DFT results

When the reaction HI* + Cl* → HCl* + I* on Ru(0001) precovered with 5.9 Cl per nm² (surface cell area 1.02 nm²) is calculated with rev-vdW-DF2 (remark: not checked against measurements), the reaction energy for separately adsorbed reactants and products is -0.52 eV. We ran optB88-vdW//rev-vdW-DF2 on the dissociation of adsorbed HCOOH into adsorbed HCOO and H on CO-precovered Rh(211) (9.4 CO per nm²) (surface cell area 1.07 nm²) (remark: not checked against measurements) and found that its reaction energy for separately adsorbed reactants and products is 0.33 eV. We ran RPBE//r²SCAN+rVV10 on the etch step (*Ge)SiI3 + I(g) → *Ge• + SiI4(g) (I• breaking the last Si-Ge back bond, from the Si side) on Ge(111) with one H on each top Ge atom (1.25 nm² surface cell) (remark: not checked against measurements; its electronic state is in doubt; without the halogen atom's spin-orbit coupling) and found that its ΔE$_{r}$ from isolated reactants to desorbed products is -1.45 eV and its reaction energy to the adsorbed products, referenced to the separated reactants, excluding desorption is -1.19 eV. We ran r²SCAN+rVV10//rev-vdW-DF2 on the surface reaction AlO(ads) → Al(ads) + O(ads) on Al/Ru-terminated RuAl(110) (remark: this method puts whole depositions too far uphill; the slab's lower magnetic state isn't used) and found that its reaction energy for separately adsorbed reactants and products is -0.25 eV. We ran ωB97M-V//r²SCAN+rVV10 on the ligand transfer F* + SiF3Cl → Cl* + SiF4, which hands Cl to a top Ga atom (originally bonded to 3 F and 2 O) on fluorinated β-Ga$_{2}$O$_{3}$(010) with 11.6 F/nm² (1.37 nm² surface cell) (remark: not checked against measurements; the ligand ends on another atom; the surface is metastable, as it has a lower form) and found that its ΔE$_{r}$ from isolated reactants to desorbed products is -0.92 eV. We ran optB88-vdW//rev-vdW-DF2 on the reaction HfH(cyclo[CCHCHCHCH])(NH)* → HfH(NH)* + cyclo[CCHCHCHCH]* on Hf/N-terminated HfN(100) (remark: this method puts whole depositions too far uphill) and found that its reaction energy for separately adsorbed reactants and products is 1.47 eV. When SiCl$_{2}$OCH$_{3}$* → CH$_{3}$O* + SiCl$_{2}$* on the Si-terminated ZrSi$_{2}$(021) surface (c < a < b) is calculated with optB88-vdW//rev-vdW-DF2 (remark: not checked against measurements), the reaction energy for separately adsorbed reactants and products is -0.10 eV. We ran rev-vdW-DF2 on the reaction vtms* → Si(CH3)3* + CH2CH* on Al/Cu-terminated η2-CuAl(001) (axes b < c < a) (vtms: vinyltrimethylsilane, SiC5H12) (remark: not checked against measurements) and found that its reaction energy for separately adsorbed reactants and products is 0.68 eV.